Simulation summary

| Formula | Space group | Case | Theory | Remark | Result |
|---|---|---|---|---|---|
| Mg3Sc4Rh | P4/mmm | - | DFT-PBEsol | - | bulk modulus 57 GPa |
| monoclinic Mo3 Se6 Ta1 Te2 | Cm | neutral Se vacancy (V_Se) (site 3 of 6), 24-atom supercell | DFT-HSE06 | doubtful: the average over energy may be far from the value at the Fermi level itself, and can even change the other way | electronic DOS in a window of about ±0.4 eV centered on the Fermi energy 0.138 states/eV per atom |
| rhombohedral Cr1 N5 Ti2 Zr2 | R3m | - | PBEsol+DMFT | - | largest paramagnetic-state d-shell local moment at long times 2.384 Bohr magnetons; maximum equal-time d-shell moment 2.741 Bohr magnetons |
| hexagonal S2 Ta1 Te2 W1 | P-6m2 | - | rVV10 | - | Hill shear modulus 25.93 GPa; E_VRH 65.79 GPa; single-crystal elastic constant C11 131.7 GPa; single-crystal elastic constant C12 47.52 GPa; single-crystal elastic constant C13 13.62 GPa; single-crystal elastic constant C33 59.41 GPa |
| (010)-oriented orthorhombic Be1 Br3 Cs1 surface | Cmc21 | d_slab = 7.1 Å | N12-SX | - | calculated direct gap Eg,dir 5.745 eV |
| orthorhombic Ba1 Pb3 Pd1 | Fmm2 | - | DFT-r2SCAN | - | calculated electronic band gap 0.0 eV |
| Cd3S2Te | P63mc | (10-10) surface, 3.7 Å film | DFT-HSE06 | - | surface energy per unit area 0.2 J/m² |
| MnAl | Pm-3m | Ni substituting for Mn, 1 in 16 | HSE12s | - | electronic DOS in a window of about ±0.4 eV centered on the Fermi energy 0.287 states/eV per atom; spin polarisation in the vicinity of the Fermi level -38.53 %; net spin magnetic moment per cell 57.04 Bohr magnetons; maximum atom-resolved spin moment 4.198 Bohr magnetons |
| hexagonal Fr1 Po2 Y1 | P63/mmc | I-on-Po substitution (I_Po), 25% I substitution | MS0 | doubtful: the moment doesn't fit the electron count, so bands are partly filled on this k-mesh | net spin magnetic moment per cell 0.611 Bohr magnetons; maximum atom-resolved spin moment 0.351 Bohr magnetons |
| Al1 Ge2 O6 Ta1 | - | Bi-on-Ge substitution (Bi_Ge) in a sheet, 1/6 substitution | DFT-r2SCAN | - | length of lattice vector a 5.030 Å; out-of-plane distance between the outermost atoms 4.196 Å; average bond length at the dopant site (3 nearest neighbors) 2.205 Å; relative change in area per atom 2.693 % |
| trigonal Ba1 F6 Ga1 Na1 | P312 | neutral F self-interstitial (F_i), 27-atom supercell | DFT-HSE06 | - | maximum host-atom displacement 0.443 Å |
| NaGeP | P63mc | (11-20) surface, 5.4 Å film | DFT-r2SCAN | - | electron affinity (EA) 2.9 eV |
| (10-10)-oriented trigonal I3 K2 Rb1 surface | P-3m1 | d_slab = 13.1 Å | DFT-PBEsol | - | IP 4.7 eV |
| cubic Al1 Co1 Ru1 Ti1 | F-43m | - | DFT (LDA) | doubtful: it includes the strain energy of another functional's geometry | formation energy from the elements -0.7 eV/atom |
| hexagonal Ca3 In1 O1 | P63/mmc | - | DFT-HSE06 | - | electronic DOS in a window of about ±0.2 eV centered on the Fermi energy 0.648 states/eV per atom |
| monoclinic Ca2 In1 La1 Se4 | P2/m | - | SCAN | - | volume per atom 28 Å³/atom |